First-principles data

When C8H18ClLiN2O4 [Fdd2] is calculated with r2SCAN+rVV10, the stiffness coefficient c11 is 24.0 GPa, the stiffness coefficient c12 is 11.7 GPa, the stiffness coefficient c13 is 14.5 GPa, the stiffness coefficient c22 is 33.6 GPa, the stiffness coefficient c23 is 7.0 GPa and the stiffness coefficient c33 is 15.9 GPa. We ran DFT-r2SCAN on La2MgFeC [P4/mmm] and found that its average La Bader charge is 1.09 e, its average Mg Bader charge is -0.36 e, its average Fe Bader charge is -0.14 e and its average C Bader charge is -1.68 e. When Hf3Ru4Sb [R-3m] is calculated with DFT-r2SCAN, the free-carrier plasma frequency is 2.13 eV, the rms electron group velocity at EF is 2.50 ×10⁵ m/s, the ρ·λ is 30.4 ×10⁻¹⁶ Ω m², the smallest principal plasma frequency is 2.08 eV, the largest principal value of ωp is 2.23 eV and the resistivity–mean free path product along the best axis is 25.5 ×10⁻¹⁶ Ω m². We ran DFT-r2SCAN on ZrCuGa5 [P4/mmm] and found that its N(EF) is 0.35 per eV per atom. When LiUO2(PO4) (lithium uranyl phosphate) [P-1] is calculated with DFT-r2SCAN, the lithium electric field gradient (Vzz) is 0.104 ×10²¹ V/m², the EFG asymmetry parameter η at the Li site is 0.38, the Li quadrupolar coupling magnitude is 0.101 MHz, the highest nuclear quadrupole resonance frequency of lithium is 0.052 MHz, the phosphorus electric field gradient (Vzz) is 0.85 ×10²¹ V/m² and the EFG asymmetry parameter η at the P site is 0.33. We ran DFT-r2SCAN on ScZrAgIn [F-43m] and found that its average Sc Bader charge is 1.45 e, its average Zr Bader charge is 1.12 e, its average Ag Bader charge is -1.17 e and its average In Bader charge is -1.40 e. When Ca3Pd4Sn4 [I-43m] is calculated with DFT-r2SCAN, the volume is 24.2 Å3/atom. We ran DFT-r2SCAN on TiMoC2 [R-3m] and found that its spectral position of the reflectivity minimum is 530 nm and its reflectivity at the dip wavelength is 41 %. When SrPtUO6 [P-31c] is calculated with DFT-r2SCAN, the ab-plane hole mass is 2.0 m0 and the c-axis hole effective mass is 2.2 m0. We ran DFT-r2SCAN on Ag2AuTe3 [Immm] and found that its n(Ag 4d) per atom summed over filled states is 9.8, its silver 4d band centre (filled states only, Fermi level at zero) is -4.50 eV, its n(Au 5d) per atom summed over filled states is 9.6, its gold 5d band centre (filled states only, Fermi level at zero) is -4.63 eV, its n(Te 5s) per atom summed over filled states is 1.9 and its tellurium 5s band centre (filled states only, Fermi level at zero) is -11.50 eV. We ran DFT-r2SCAN on MgHf2Ru5B2 [P4/mbm] and found that its average Mg Bader charge is 1.56 e, its average Hf Bader charge is 1.72 e, its average Ru Bader charge is -0.87 e and its average B Bader charge is -0.33 e. We ran DFT-r2SCAN on Mg2RhPt [P4/mmm] and found that its ħω_p (intraband, unscreened) is 5.90 eV, its minimum unscreened ħω_p over polarizations is 5.40 eV, its lowest plasmon frequency is 15.71 eV, its plasmonic figure of merit −ε′/ε″ at 633 nm is 0.71, its solar absorptivity of the opaque material is 31 % and its visible light transmission (VLT) through a 10 nm film is 29 %.